First-principles data

According to PBEsol, RuCo2 [P-3m1] (on the lattice of FeCo2) has a mean nearest-neighbor separation of 2.415 angstrom and an avg. NN distance at the Ru site (12 neighbors) of 2.491 angstrom.

According to LDA (VWN), In4PAs2Sb [Cm] (-1.5% biaxial strain in the (001) plane) has a computed band gap of 0.00 eV.